First-principles data

Na2TlAs (P21/m), (010) surface, 4.5 Å film
functional: DFT-r2SCAN
IP: 2.9 eV

Cd3Zn2S5 (Imm2), (100) surface, 4.0 Å film
functional: DFT-r2SCAN
IP: 6.2 eV

Cd2PbSe3 (C2/c, no. 15), (010) facet, 18.5 Å film
functional: TM
IP: 4.6 eV

AlAgMg2S4 (I-42m, no. 121), (100) facet, 14.2 Å film
functional: PBEsol+D3(BJ)
IP: 6.0 eV

alpha-lithium iridate, (010) facet, 12.6 Å film
functional: r2SCAN+rVV10
IP: 5.5 eV

BiAgBaTe3 (P2_1/m, no. 11), (010) facet, 9.0 Å film
functional: HISS
IP: 5.3 eV

HgRbF2Br (P2_1/m, no. 11), (110) facet, 11.7 Å film
functional: DFT-HSE06
IP: 7.6 eV

Ga4NP2As (P3m1, no. 156), (11-20) facet, 3.7 Å film
functional: DFT-PBEsol
IP: 5.7 eV

ScSrSb (P4/nmm, no. 129), (100) facet, 4.5 Å film
functional: DFT-HSE06
IP: 2.9 eV

Sn2OFBr (Cmme, no. 67), (110) facet, 5.1 Å film
functional: r2SCAN+D3(BJ)-ATM
IP: 5.4 eV

LiCaSb (Pnma), (001) surface, 16.4 Å film
functional: HSE12
IP: 2.9 eV

SnPbPo2 (R-3m, no. 166), (11-20) facet, 9.2 Å film
functional: HISS
IP: 4.8 eV